First-principles data

Formula  Symmetry  Case  lab value  Method  Calculated bandgap [eV]
rhombohedral GaScN2  R-3m, rhombohedral  at p = 4 GPa  -  HSE03  2.40
alpha-GeTe  R3m  +0.8% biaxial strain in the (0001) plane  unstrained GeTe (R3m): optical gap 0.5 eV  HSE06@PBE  0.82
hexagonal VSe (vanadium monoselenide)  P63/mmc, hexagonal  keeping the VP lattice  -  DFT-r2SCAN  0.00
rocksalt sodium fluoride  Fm-3m, cubic  -  band gap 11.6 eV (NaCl structure)  HSE06@PBE  8.44